DFT results

r2SCAN+SOC predicts that chalcopyrite magnesium silicon phosphide [I$\bar{4}$2d] has an equilibrium electron-hole pair density of the undoped crystal at 900 K of 2.6e+15 per cm³.

r2SCAN+SOC predicts that Ge$_{2}$TeS$_{2}$ [Cc] has an equilibrium electron-hole pair density of the undoped crystal at 900 K of 5.3e+16 per cm³.

r2SCAN+SOC predicts that silver bichromate [P$\bar{1}$] (remark: The undoped crystal's own electrons and holes change the coefficient by 10 μV/K or more up to 10¹⁸ per cm³ at 900 K, and the second set's often at heavier doping and lower temperature too. Those values hang on the gap, and on giving electrons and holes the same relaxation time. r2SCAN usually makes a gap too narrow. HSE06 gives these bands a gap of 2.42 eV) has an equilibrium electron-hole pair density of the undoped crystal at 900 K of 2.4e+17 per cm³.

HSE06+SOC gives Ba$_{2}$Ag$_{2}$AsP [P$\bar{6}$m2] an equilibrium electron-hole pair density of the undoped crystal at 600 K of 3e+16 per cm³ and an equilibrium electron-hole pair density of the undoped crystal at 900 K of 7.7e+17 per cm³.

r2SCAN+SOC gives SrAg$_{2}$F$_{8}$ [I422] an equilibrium electron-hole pair density of the undoped crystal at 900 K of 9.3e+15 per cm³.

r2SCAN+SOC predicts that ordered Cd$_{0.5}$Zn$_{0.5}$Te [P3m1] has an equilibrium electron-hole pair density of the undoped crystal at 600 K of 5e+14 per cm³ and an equilibrium electron-hole pair density of the undoped crystal at 900 K of 2.8e+16 per cm³.

HSE06+SOC predicts that ordered Cd$_{0.5}$Zn$_{0.5}$Se [Cm] has an equilibrium electron-hole pair density of the undoped crystal at 900 K of 3.5e+14 per cm³.

HSE06+SOC predicts that Ca$_{2}$Mg$_{2}$As$_{2}$O [I4/mmm] has an equilibrium electron-hole pair density of the undoped crystal at 900 K of 1.9e+15 per cm³.